| Compound | Space group | Case | Functional | Remark | Surface energy [J/m²] |
|---|---|---|---|---|---|
| BiTeSe3(10-2) slab | P21/m | - | r²SCAN+rVV10 | perhaps lowered by a distortion | 0.15 |
| NaCd2InTe4 | I-42m | (101) surface | DFT-r2SCAN | - | 0.29 |
| HgMgGe2P4(001) slab | I-4 | - | r²SCAN+rVV10 | - | 0.96 |
| Ni2Sc6N(011) slab | P21/c | spin polarization neglected | DFT-r2SCAN | - | 1.52 |
| La4Te3S(100) slab | Pm-3m | - | r²SCAN+rVV10 | - | 0.59 |
| CdBeGe2As4(102) slab | I-42m | - | r²SCAN+rVV10 | - | 0.78 |
| NaAuIn2 | Cmcm | (010) surface | r²SCAN+rVV10 | - | 0.65 |
| Ni4Ge3Si | P21/m | (001) surface, no spin | DFT-r2SCAN | - | 1.53 |
| Sc3AuO | Imma | (101) surface | DFT-r2SCAN | - | 1.60 |
| MgAg2GeS4(110) slab | Pc | - | DFT-r2SCAN | - | 0.35 |
| GaFeMgO4(001) slab | Imma | - | DFT-r2SCAN | - | 1.18 |
| InSbTe2(10-14) slab | R-3m | - | r²SCAN+rVV10 | - | 0.35 |